Calculated properties

r²SCAN+rVV10 predicts that the reaction O-Si(OEt)3* + N2H4 → O-Si(OEt)2(NHNH2)* + EtOH (co-reactant's ligand exchange; following O-H* + Si(OEt)4 → O-Si(OEt)3* + EtOH; the grafted Si is bonded to one O of the surface) on α-cristobalite SiO2(101) with a single-silanol surface concentration of 4.9 × 10¹⁴ cm⁻² (1.63 nm² cell) (remark: not checked against measurements) has an adsorption energy prior to reaction (negative values indicate binding) of -0.91 eV, a reaction energy after byproduct desorption, relative to the separated reactants of 0.57 eV, a final-state energy with the by-product desorbed, referenced to the isolated reactants (best site found) of 0.38 eV, a reaction energy ΔEr before product desorption, referenced to the separated reactants of -0.08 eV and an energy cost of releasing the product molecule from the surface into the gas phase of 0.66 eV. HSE06-D3(BJ)//r²SCAN+rVV10 predicts that the reaction O-GaEt2* + H2O → O-GaEt(OH)* + C2H6 (co-reactant's ligand exchange; following O-H* + GaEt3 → O-GaEt2* + C2H6; the grafted Ga is bonded to one O and one OH of the surface) on hydroxylated rutile SnO2(110), with 4.7 terminal OH and 4.7 bridging OH per nm² (1.29 nm² cell) (remark: not checked against measurements; sensitive to the slab's thickness) has an adsorption energy prior to reaction, negative for binding of -0.73 eV, a net reaction energy including product desorption, from separated reactants to separated products of -1.18 eV, a best-site reaction energy including product desorption, from separated reactants to separated products (best of the sites found) of -1.31 eV, an energy of the adsorbed products relative to the separated reactants, before desorption of -1.42 eV and an E_des (product) of 0.24 eV.